Simulation summary

Q: What does r2SCAN meta-GGA give for PtSi2 in Fm-3m?
A: The electronic DOS in a window of about ±0.2 eV centered on the Fermi energy is 0.256 states/eV per atom, the mean Fermi velocity ⟨vF⟩ is 7.129 10⁵ m/s, the ħω_p (directional average) is 5.057 eV and the direction-averaged resistivity scaling figure of merit (ρ0λ) is 17.05 10⁻¹⁶ Ω m².

Task: estimate the DFT-LDA result for Se3V2 in R-3c, no. 167 (remark: not the ground state; doubtful).
Answer: electronic DOS in a window of about ±0.2 eV centered on the Fermi energy 0.831 states/eV per atom

Task: estimate the optB88-vdW result for MoReS4 in Amm2, no. 38.
Answer: electronic DOS in a window of about ±0.2 eV centered on the Fermi energy 0.564 states/eV per atom

Task: estimate the DFT (PBEsol) result for Cu4NbRh in F-43m, no. 216 (under 3 GPa pressure).
Answer: electronic DOS in a window of about ±0.2 eV centered on the Fermi energy 0.327 states/eV per atom

Q: What does HSE12 give for A15 V3Sn in Pm-3n (+1% biaxial strain in the (001) plane)?
A: The electronic DOS in a window of about ±0.2 eV centered on the Fermi energy is 0.589 states/eV per atom, the E_strain is 4.089 meV atom⁻¹ and the mean in-plane stress σ∥ (positive = tensile) is 4.184 GPa.

Task: estimate the DFT-LDA result for Cu2GeSiZn4 in P-6m2, no. 187.
Answer: electronic DOS in a window of about ±0.2 eV centered on the Fermi energy 0.307 states/eV per atom

Q: What does HSE06 hybrid DFT give for Ag2Al in I4/mmm, no. 139?
A: The electronic DOS in a window of about ±0.2 eV centered on the Fermi energy is 0.207 states/eV per atom and the mean Fermi velocity ⟨vF⟩ is 13.31 10⁵ m/s.

Task: estimate the DFT (PBEsol) result for Ta2Si in I4/mcm (+2.4% biaxial strain in the (110) plane).
Answer: electronic DOS in a window of about ±0.2 eV centered on the Fermi energy 0.566 states/eV per atom, E_strain 22.66 meV atom⁻¹ and mean in-plane stress σ∥ (positive = tensile) 9.193 GPa

Task: estimate the HSEsol result for CrRu3 in Pm-3m, no. 221.
Answer: electronic DOS in a window of about ±0.2 eV centered on the Fermi energy 0.761 states/eV per atom and mean Fermi velocity ⟨vF⟩ 6.186 10⁵ m/s

Q: What does DFT-LDA give for GaInZn2 in P4/mmm, no. 123?
A: The electronic DOS in a window of about ±0.2 eV centered on the Fermi energy is 0.343 states/eV per atom.

Q: What does N12 give for As2GaIn4Sb3 in R3m, no. 160?
A: The electronic DOS in a window of about ±0.2 eV centered on the Fermi energy is 0.040 states/eV per atom.

Q: What does DFT-LDA give for PdY in Cmcm, no. 63?
A: The electronic DOS in a window of about ±0.2 eV centered on the Fermi energy is 0.640 states/eV per atom and the mean Fermi velocity ⟨vF⟩ is 4.781 10⁵ m/s.

Task: estimate the r2SCAN meta-GGA result for Cr6N2PdPt in Fm-3m, no. 225 (+4.5% [001]/[110] shear strain) (remark: doubtful: two programs disagree under PBEsol).
Answer: electronic DOS in a window of about ±0.2 eV centered on the Fermi energy 0.764 states/eV per atom, maximum spin magnetic moment on a single atom 1.629 Bohr magnetons and E_strain -63.91 meV atom⁻¹

Task: estimate the WC result for AlRuPdIn in F-43m.
Answer: electronic DOS in a window of about ±0.2 eV centered on the Fermi energy 0.437 states/eV per atom and mean Fermi velocity ⟨vF⟩ 4.904 10⁵ m/s

Task: estimate the r2SCAN meta-GGA result for MoPt in Pmma.
Answer: electronic DOS in a window of about ±0.2 eV centered on the Fermi energy 0.642 states/eV per atom, mean Fermi velocity ⟨vF⟩ 4.057 10⁵ m/s, ħω_p (directional average) 5.195 eV and direction-averaged resistivity scaling figure of merit (ρ0λ) 10.02 10⁻¹⁶ Ω m²

Task: estimate the WC result for HfZr4 in Immm (+2% biaxial strain in the (010) plane, other dimensions held).
Answer: electronic DOS in a window of about ±0.2 eV centered on the Fermi energy 0.969 states/eV per atom

Task: estimate the LDA (VWN) result for CHfN3Zr3 in Amm2, no. 38.
Answer: electronic DOS in a window of about ±0.2 eV centered on the Fermi energy 0.281 states/eV per atom

Task: estimate the optB88-vdW result for IrRu2 in I4/mmm, no. 139 (fixed IrPt2 cell).
Answer: electronic DOS in a window of about ±0.2 eV centered on the Fermi energy 1.159 states/eV per atom and mean Fermi velocity ⟨vF⟩ 4.942 10⁵ m/s

Task: estimate the OFR2 result for Cr3FeMo2 in R-3m, no. 166 (+3% strain along [11-20], no Poisson relaxation).
Answer: electronic DOS in a window of about ±0.2 eV centered on the Fermi energy 1.498 states/eV per atom, E_strain 13.88 meV atom⁻¹ and uniaxial stress (+ tensile, − compressive) 11.71 GPa

Q: What does DFT-LDA give for Cu2MgY in P6_3/mmc, no. 194?
A: The electronic DOS in a window of about ±0.2 eV centered on the Fermi energy is 0.749 states/eV per atom.

Task: estimate the DFT (PBEsol) result for GaRu2Y3 in P4/mmm, no. 123.
Answer: electronic DOS in a window of about ±0.2 eV centered on the Fermi energy 0.519 states/eV per atom, arithmetic mean of the Voigt and Reuss shear moduli 43.55 GPa, Hill-averaged Young's modulus 114.1 GPa, C11 172.4 GPa, C12 72.57 GPa and C13 70.92 GPa

Task: estimate the AM05 result for CuTiZn in P4mm, no. 99 (fixed TiRhZn cell).
Answer: electronic DOS in a window of about ±0.2 eV centered on the Fermi energy 0.924 states/eV per atom, near-EF spin polarization -0.69 % and maximum spin magnetic moment on a single atom 0.410 Bohr magnetons

Q: What does DFT-LDA give for Al4CoPt2 in R-3m, no. 166?
A: The electronic DOS in a window of about ±0.2 eV centered on the Fermi energy is 0.192 states/eV per atom.

Task: estimate the r2SCAN meta-GGA result for Ta2NbRu2Cu in P4mm.
Answer: electronic DOS in a window of about ±0.2 eV centered on the Fermi energy 0.636 states/eV per atom, ħω_p (directional average) 4.580 eV, intraband plasma frequency ωp (E ∥ ab) 5.357 eV, direction-averaged resistivity scaling figure of merit (ρ0λ) 11.28 10⁻¹⁶ Ω m², in-plane ρ0 × λ (⊥ c) 8.178 10⁻¹⁶ Ω m² and c-axis resistivity scaling figure of merit (ρ0λ) 46.55 10⁻¹⁶ Ω m²

Task: estimate the SCAN+rVV10 result for Pt2ScZn in I4/mmm, no. 139 (-1.5% strain applied along the [100] axis).
Answer: electronic DOS in a window of about ±0.2 eV centered on the Fermi energy 0.278 states/eV per atom, mean Fermi velocity ⟨vF⟩ 8.064 10⁵ m/s, E_strain 1.804 meV atom⁻¹ and uniaxial stress (+ tensile, − compressive) -2.309 GPa

Q: What does DFT-LDA give for La2MgY in P4mm, no. 99?
A: The electronic DOS in a window of about ±0.2 eV centered on the Fermi energy is 1.199 states/eV per atom and the mean Fermi velocity ⟨vF⟩ is 2.909 10⁵ m/s.

Task: estimate the r2SCAN meta-GGA result for V2Fe in Fmmm (remark: doubtful).
Answer: electronic DOS in a window of about ±0.2 eV centered on the Fermi energy 0.837 states/eV per atom, mean Fermi velocity ⟨vF⟩ 3.849 10⁵ m/s, near-EF spin polarization 37.76 % and maximum spin magnetic moment on a single atom 2.246 Bohr magnetons

Task: estimate the r2SCAN meta-GGA result for LuLaC2 in R-3m.
Answer: electronic DOS in a window of about ±0.2 eV centered on the Fermi energy 1.209 states/eV per atom, ħω_p (directional average) 4.844 eV, intraband plasma frequency ωp (E ∥ ab) 4.728 eV, ħω_p,c 5.069 eV, direction-averaged resistivity scaling figure of merit (ρ0λ) 8.091 10⁻¹⁶ Ω m² and in-plane ρ0 × λ (⊥ c) 8.556 10⁻¹⁶ Ω m²

Task: estimate the SCAN result for Cs2CdHgSb2 in P-6m2 (on the lattice of Rb2CdHgSb2).
Answer: electronic DOS in a window of about ±0.2 eV centered on the Fermi energy 0.037 states/eV per atom

Q: What does DFT-LDA give for Ag2Mg6Pd in P-3m1, no. 164 (fixed Mg6Rh2Pd cell)?
A: The electronic DOS in a window of about ±0.2 eV centered on the Fermi energy is 0.283 states/eV per atom.

Q: What does r2SCAN+SOC give for Ta2Ru in P4/mmm?
A: The electronic DOS in a window of about ±0.2 eV centered on the Fermi energy is 0.749 states/eV per atom.

Q: What does HISS+SOC give for Ti2Mg in Cmcm (on the lattice of Ti2In)?
A: The electronic DOS in a window of about ±0.2 eV centered on the Fermi energy is 0.588 states/eV per atom.